RPBE on rescaled r2SCAN geometries run on hexagonal Ru (space group P6_3/mmc, No. 194), freestanding 0.7 nm (10-10) film, atomic layers: 6, termination: Ru (both surfaces), as-cut outer layer spacing: 0.78 Å (remark: not checked against measurements) finished: excess energy over the bulk crystal (0 K) = 0.662 eV/atom, excess energy per nominal surface area (0 K) = 2.70 J/m²
DFT (r2SCAN) run on tetragonal CuAl2 (space group I4/mcm, No. 140), substitutional Ge impurity at the Al site (Ge(Al)), chemical potentials bounded by the elemental phases or spontaneous vacancy formation, competing compounds not considered (remark: not checked against measurements) finished: solution energy (Cu-rich, Ge from bulk Ge) = 0.32 eV, solution energy (Al-rich, Ge from bulk Ge) = 0.56 eV
transition-state theory with Eckart tunneling on r2SCAN-D4//ωB97X-D3(BJ) run on gas-phase formation of Ru(CH3O)Cl3 and HCl from RuCl4 and CH3OH by protonolysis (remark: the same calculation in ωB97M-V missed its lab check on rates; a ground state's spin is unsure) finished: log10 of the rate constant in cm³ molecule⁻¹ s⁻¹ (100 °C, high-pressure limit) = -15.2, log10 of the rate constant in cm³ molecule⁻¹ s⁻¹ (200 °C, high-pressure limit) = -14.8, log10 of the rate constant in cm³ molecule⁻¹ s⁻¹ (300 °C, high-pressure limit) = -14.5, log10 of the rate constant in cm³ molecule⁻¹ s⁻¹ (400 °C, high-pressure limit) = -14.3
harmonic transition-state theory on r2SCAN+rVV10//rev-vdW-DF2 run on loss of one Cl atom from adsorbed MoOCl4 to the Mo(110) surface, leaving MoOCl3* and Cl*, at an oxygen precoverage of 6.2 atoms per nm², 1.12 nm² of surface per periodic cell (remark: the same calculation in rev-vdW-DF2 missed its lab check on clean surfaces' barriers; an adsorbed state may be short-lived; it may split as it lands; no saddle, as the path falls straight to the products; may be too fast, as any rise to the separated fragments isn't counted) finished: log10 of the forward rate constant in s⁻¹ (200 °C) = 10.1, log10 of the forward rate constant in s⁻¹ (300 °C) = 10.5, log10 of the forward rate constant in s⁻¹ (400 °C) = 10.7
HSE06 ΔSCF on r2SCAN+rVV10 geometries run on α-cristobalite SiO2(101) with 4.9 single silanols per nm², surface O atom (bonded to Si, and to Hf of the adsorbate; 0.3 Å below the adsorbate-free surface's top heavy atom) beside the adsorbed product of the step O-Hf(C5H5)(NMe2)2* → O-Hf(C5H5)(NMeCH2)* + HNMe2 (earlier: HfCp(NMe2)3 binds at O-H and loses NMe2 as HNMe2), coverage 0.61 per nm² (remark: its lab check passed, but had no case like this; the product may have lower forms) finished: core-level O 1s binding energy (from the vacuum level of the adsorbate-free surface, calibrated to one measured line) = 536.45 eV, core-level O 1s binding-energy shift (relative to the substrate's own line) = -1.50 eV
LDA on r2SCAN+rVV10 geometries run on free-standing HfO2 slab (parent phase: antipolar orthorhombic Pbca, orientation: (010), cation layers: 6), Miller indices referred to a 10.0 × 5.2 × 5.0 Å cell, 5 H2O adsorbed per 50 Å² surface cell on each side (remark: the same calculation in r2SCAN+rVV10 missed its lab check) finished: surface energy (mean of both faces, relative to the crystal and free H2O at 0 K) = -0.7 J/m², energy change from the bare film (per H2O taken up, negative if favorable) = -1.732 eV
harmonic transition-state theory on RPBE//rev-vdW-DF2 run on reaction CH4* → CH3* + H* on Al-terminated RuAl(100) precovered with 7.4 CH3 per nm², 1.07 nm² of surface per periodic cell (remark: the layer rearranges into a higher form than its reference, and a lower one may exist) finished: log10 of the forward rate constant in s⁻¹ (200 °C) = -15.7, log10 of the forward rate constant in s⁻¹ (300 °C) = -11.3, log10 of the forward rate constant in s⁻¹ (400 °C) = -8.2, log10 of the backward rate constant in s⁻¹ (300 °C, per site at unit coverages) = 4.1, log10 of the reaction probability per collision from the gas (300 °C, if the layer doesn't block it) = -24.3
DD-RSH-CAM run on wurtzite AlN (space group P63mc), Bi on Al's site finished: highest stable charge = 2 e
harmonic transition-state theory on r2SCAN+rVV10//rev-vdW-DF2 run on the reaction (CH3)3CNH* → (CH3)3CN* + H* on N-terminated ε-TaN(10-11) (remark: the same calculation in rev-vdW-DF2 missed its lab check on barriers) finished: log10 of the forward rate constant in s⁻¹ (200 °C) = 6.4, log10 of the forward rate constant in s⁻¹ (300 °C) = 7.5, log10 of the forward rate constant in s⁻¹ (400 °C) = 8.4, log10 of the backward rate constant in s⁻¹ (300 °C, per site at unit coverages) = -2.0
r2SCAN-D4//PBE0-D3(BJ) run on gas-phase reaction [In(NEtMe)3]2 → 2 In(NEtMe)3 (remark: not checked against measurements) finished: dissociation enthalpy at 298 K = 183.0 kJ/mol
hybrid DFT (HSE06) run on Ge, Ru substitutional (Ru(Ge)), charge-state-specific ground-state geometry (remark: a charge isn't stable at this strain) finished: change in formation energy at a hydrostatic volume change of +1.5% (charge -1, Fermi level at the valence band top) = 20 meV, change in formation energy at +2% biaxial strain in the (001) plane in the most favourable orientation (charge -1, Fermi level at the valence band top) = -217 meV, change in formation energy at -1% strain under uniaxial stress along [110] in the most favourable orientation (charge -1, Fermi level at the valence band top) = -102 meV, change in formation energy at +1% strain under uniaxial stress along [110] in the most favourable orientation (charge -1, Fermi level at the valence band top) = -90 meV
DFT (r2SCAN) run on cubic Rh (space group Fm-3m, No. 225), slip by 1/6[11-2] on the (111) plane, 2% biaxial tensile strain in the plane finished: slip vector length = 1.583 Å
ωB97M-V//PBE0-D3(BJ) run on the gas-phase reaction YCp2Ph → YCp2 + Ph (remark: not checked against measurements) finished: bond dissociation enthalpy at 298 K = 353.9 kJ/mol, Gibbs energy of reaction at 298 K and 1 bar = 302 kJ/mol, Gibbs energy of reaction at 500 K and 1 bar = 263 kJ/mol, Gibbs energy of reaction at 700 K and 1 bar = 226 kJ/mol
LAK + Landauer transport run on Al-terminated θ-CuAl2(110) / C54 TiSi2(001) junction, listed from the bottom up, strained by up to 1.4%, each crystal's close-packed rows turned from the last one's by 1°, with a the shortest axis and c the longest (remark: the same calculation in r2SCAN missed its lab check on sharp joins of pure metals; an idealized interface; may not be converged; a lower structure may exist) finished: specific resistance = 3.94 fΩ m², mean electron reflection probability (incident from the lower CuAl2) = 79.2 %, mean electron reflection probability (incident from the upper TiSi2) = 65.4 %, Landauer conductance per area = 0.1837 ×10¹⁵ S/m²
RPBE on r2SCAN geometries run on Hf on Ti's site in amorphous Ti42C17N41, mean over sites (remark: not checked against measurements; a learned potential made the glass; some hops differ from the host atom's; sites were chosen for an easy hop of the host's atom) finished: binding energy to a neighbouring Ti vacancy (positive if they attract) = 0.22 eV, activation energy of the vacancy hop relative to Ti's own (barrier difference less binding) = -0.14 eV
RPBE-D3//r2SCAN+rVV10 run on trisilylamine adsorbed on amorphous Si3N4 with 4.3 NH2 and 4.3 NH per nm², molecular adsorption, coverage 0.86 nm⁻² (remark: not checked against measurements; one small patch, and a learned potential made the glass; the surface is metastable, as it has a lower form) finished: adsorption energy (negative if bound) = -0.73 eV
TASK run on extra O atom at an interstitial site near the SiO2/Si3N4 interface, amorphous Si3N4 layer, 0.5 Å away from interface 1, bonded to 2 silicon atom(s) when the charge is +1 and 2 when it is -2 (remark: one site in one model; the glass itself may hold the carrier; the defect moves or rebonds away from this site; its depth differs with its charge; the same calculation in HSE06 missed its lab check) finished: transition level above valence band of amorphous Si3N4 (0/-1) = 0.38 eV
PBEsol + a Boltzmann size-effect model run on D022 Al3V, Strukturbericht D0_22, monocrystalline, zero surface specularity, mean over crystallographic orientations (remark: not checked against measurements; its bulk resistivity comes from a calculation that missed its lab check) finished: thin-film resistivity at 295 K (5 nm thick) = 104 μΩ cm, thin-film resistivity at 295 K (10 nm thick) = 71.9 μΩ cm, thin-film resistivity at 295 K (20 nm thick) = 53.4 μΩ cm, thin-film resistivity at 295 K (50 nm thick) = 40.8 μΩ cm
r2SCAN ΔSCF run on amorphous InGaZnO4 with a low mass density of 5.53 g cm⁻³, O atom (neighbours Ga at 1.81 Å (which has 4 O), In at 2.11 Å (6 O), In at 2.34 Å (5 O); 3.36 Å from the defect) at an O vacancy (charge +2; the missing O was bonded to 1 Ga and 2 Zn; nearest metals Zn at 2.3 Å, Ga at 2.3 Å, Ga at 3.0 Å, Zn at 3.2 Å and Ga at 3.8 Å) (remark: not checked against measurements; a learned potential made the glass; includes a lasting rearrangement of the glass; without the cell's charged background, about 0.2 eV higher per unit of positive charge) finished: core-level O 1s binding-energy shift (relative to its element's mean in the defect-free film) = -0.16 eV
r2SCAN+rVV10 run on Si(100)-(2×1) passivated with one F per dimer atom (two per dimer), etch step (*Ge)2SiF2 + HF(g) → (*Ge)SiF3 + *GeH (HF breaking the Si-Ge back bond; once the site has reacted with 1 F2; Ge in place of three of the site's Si neighbours), simulation cell with a 1.18 nm² cross-section parallel to the surface finished: length of the new Si-F bond in the product = 1.59 Å, length of the new Ge-H bond in the product = 1.53 Å
a collision-limit estimate on PBE0-D3(BJ) run on gas-phase reaction Mn(CO)5 → Mn(CO)4 + CO (remark: not checked against measurements; a ground state's spin is unsure) finished: log10 of an upper bound on the high-pressure rate constant in s⁻¹ (200 °C) = -1.5, log10 of an upper bound on the high-pressure rate constant in s⁻¹ (300 °C) = 1.9, log10 of an upper bound on the high-pressure rate constant in s⁻¹ (400 °C) = 4.3
transition-state theory on PBE0-D3(BJ) run on gas-phase reaction TiCp2Cl2 + NH3 → TiCpCl2(NH2) + CpH (remark: not checked against measurements; the barrier from the reactants' complex may be much higher) finished: log10 of the rate per molecule in s⁻¹ under 100 Pa of the co-reactant (200 °C) = -8.4, log10 of the rate per molecule in s⁻¹ under 100 Pa of the co-reactant (300 °C) = -6.4, log10 of the rate per molecule in s⁻¹ under 100 Pa of the co-reactant (400 °C) = -5.0
PBEsol ΔSCF on r2SCAN+rVV10 geometries run on bare GaN(10-10), surface N atom (bonded to H and 3 Ga; level with the adsorbate-free surface's top heavy atom) beside reacted EtOH (split into C2H5O (on Ga) and H (on N)), coverage 1.01 per nm² (remark: its lab check passed, but had no case like this; other products may be lower) finished: core-level N 1s binding energy (from the vacuum level of the adsorbate-free surface, calibrated to one measured line) = 402.77 eV, core-level N 1s binding-energy shift (relative to the substrate's own line) = 0.69 eV
LAK ΔSCF on r2SCAN geometries run on amorphous indium-gallium oxide (1:5 In:Ga), Ga atom (neighbours O at 1.82, 1.87, 1.90 and 1.92 Å; nearest metal Ga at 2.80 Å; 2.12 Å from the defect) at an O vacancy (charge +2; the missing O was bonded to 3 Ga; nearest metals Ga at 1.7 Å, Ga at 2.1 Å, Ga at 2.2 Å, Ga at 2.4 Å and Ga at 3.2 Å) (remark: not checked against measurements; a learned potential made the glass; without the cell's charged background, about 0.2 eV higher per unit of positive charge) finished: core-level Ga 2p binding-energy shift (relative to its element's mean in the defect-free film) = 0.85 eV
ωB97X-D3(BJ) run on gaseous AlBr3(PMe3)⁺, doublet, cation of: tribromo(trimethylphosphine)aluminium finished: Al-Br distance (center to ligand) = 2.230 Å, Al-P distance = 2.733 Å, smallest Br-Al-Br angle = 120 degrees, largest Br-Al-Br angle = 121 degrees, smallest Br-Al-P angle = 86 degrees, largest Br-Al-P angle = 90 degrees
DFT (PBEsol) run on wurtzite AlN with Gd on 16.7% of the cation sites, (0001) film at -3% biaxial strain, one quasi-random Al40Gd8N48 cell, uniform polarization reversal through the layered hexagonal structure (remark: the same calculation in r2SCAN+rVV10 missed its lab check; real films switch at far lower fields) finished: intrinsic coercive field from the path's steepest slope (forward) = 61.5 MV/cm, intrinsic coercive field from the path's steepest slope (backward) = 58.1 MV/cm
r2SCAN ΔSCF on HSE06 geometries run on (0001) GaN capped with Al2SiO5, O atom (bonded to 1 Si at 1.59 Å and 1 Ga at 1.84 Å with an angle of 145°; 1.0 Å into the amorphous Al2SiO5 from the interface at the Ga face (0001) of GaN) in a stack (remark: atoms' shifts narrowly missed their lab check; one small model of the interface) finished: core-level O 1s binding-energy shift (relative to the mean line inside the amorphous Al2SiO5) = -1.19 eV
B2GP-PLYP-D3(BJ)//ωB97X-D3(BJ) run on gas-phase dissociative ionization e⁻ + PhOMe → C7H7O (SMILES [CH2]Oc1ccccc1) + H⁺ + 2 e⁻, parent molecule: anisole (remark: this method's mean absolute error is over its lab check's limit) finished: thermochemical threshold energy at 0 K = 17.63 eV
HSE06 (relaxed in HSE06) run on Cl-doped amorphous In-Zn-O (one Cl_O, In:Zn = 5:1), relative to half a molecule each of Cl2 and O2, electron chemical potential at the CBM, O site originally bonded to In at 2.10, 2.11 and 2.15 Å (remark: a learned potential made the glass; not checked against measurements; one site in one model; may include the glass's own relaxation; includes a lasting rearrangement of the glass) finished: formation energy (charge -1) = 4.11 eV
DD-RSH-CAM run on rhombohedral Pb2ZrTiO6 (space group R3m, No. 160), substitutional Hf impurity at the Zr site (Hf(Zr)) (remark: this charge state isn't settled) finished: distance from the Hf atom to its nearest neighbour, O (charge +4) = 1.95 Å, displacement of the Hf atom from the lattice site (charge +4) = 0.38 Å, distance from the Hf atom to its nearest neighbour, O (charge 0) = 2.01 Å, displacement of the Hf atom from the lattice site (charge 0) = 0.02 Å
r2SCAN+rVV10 run on monoclinic (P21/c) ZrO2 with Ba on 6.25% of the cation sites and compensating vacancies on 3.12% of the O sites, clamped to the polar phase's (111) plane at -2% biaxial strain, in its own lowest orientation, one quasi-random Zr30Ba2O62 cell finished: mean Bader charge of Ba = 1.53 e, mean Bader charge of Zr = 2.67 e, mean Bader charge of O = -1.34 e
r2SCAN+rVV10 run on polar orthorhombic ZrO2 doped with 3.12% Ca (cation-site basis) with both compensating (1.56%) and uncompensated (1.56%) vacancies on the O sites, unstressed, a single quasi-random Zr31CaO62 supercell, uniform P reversal in which polar and spacer layers trade places (remark: this method missed its lab check; real films switch at far lower fields) finished: intrinsic coercive field from the path's steepest slope (forward) = 7.8 MV/cm, intrinsic coercive field from the path's steepest slope (backward) = 4.7 MV/cm